When amorphous Ge18Sb12As8Se62 is calculated with r²SCAN+rVV10 (remark: a learned potential made the glass), the density is 4.463 g/cm³, the Young's modulus is 14.6 GPa, the mean coordination is 2.59, the mean bond length is 2.464 Å and the formation energy is -0.173 eV/atom. We ran r²SCAN+rVV10 on amorphous 38.6ZnO-35.1GeO2-17In2O3-9.4HfO2 (mol%) (remark: a learned potential made the glass) and found that its density is 5.911 g/cm³, its Young's modulus is 90.6 GPa, its mean coordination of the cations is 4.84, its mean bond length is 2.000 Å and its formation energy is -1.89 eV/atom. We ran r²SCAN with HSE06's shift on amorphous Si37Ge33Te30 (remark: a learned potential made the glass) and found that its refractive index at 1550 nm is 4.146. When amorphous Ge35Te49Se16 is calculated with r²SCAN+rVV10 (remark: a learned potential made the glass), the density is 5.136 g/cm³, the Young's modulus is 21.4 GPa, the mean coordination is 2.71, the mean bond length is 2.594 Å and the formation energy is -0.00257 eV/atom. When amorphous Ge33In18Te49 is calculated with r²SCAN with HSE06's shift (remark: a learned potential made the glass; this method failed a lab check: Tauc gap, between like materials), the calculated Tauc gap is 0.518 eV. We ran r2SCAN on amorphous 39.9In2O3-29.4SnO2-18.2ZnO-12.6HfO2 (mol%) (remark: a learned potential made the glass) and found that its static dielectric constant is 16.4. When amorphous Sb11Te49Se40 is calculated with r²SCAN with HSE06's shift (remark: a learned potential made the glass), the refractive index at 1550 nm is 4.225. When amorphous Sb30Si18Ge10Te42 is calculated with r²SCAN with HSE06's shift (remark: a learned potential made the glass; this method failed a lab check: Tauc gap, between like materials), the calculated Tauc gap is 0.598 eV. When amorphous As46Ge23Se31 is calculated with r2SCAN (remark: a learned potential made the glass), the static dielectric constant is 14.7. We ran r²SCAN with HSE06's shift on amorphous Si50H50 (density 1.691 g/cm³) (remark: a learned potential made the glass; this method failed a lab check: refractive index) and found that its refractive index at 633 nm is 2.762. We ran r²SCAN+rVV10 on amorphous 53Al2O3-36Ta2O5-11La2O3 (mol%) (remark: a learned potential made the glass) and found that its density is 5.640 g/cm³, its Young's modulus is 111 GPa, its mean coordination of the cations is 5.28, its mean bond length is 1.980 Å and its formation energy is -3.21 eV/atom. When amorphous As34S37.6Se28.4 is calculated with HSE06 (remark: a learned potential made the glass), the calculated gap without tail states is 2.48 eV.